Calculated properties

With PET-OMat-S (machine-learned potential), we obtain for orthorhombic ordered FeS$_{0.25}$Te$_{0.75}$ (Pmm2, No. 25) (+1% equibiaxial strain in (100)) a volume per atom of 22.2 Å³/atom.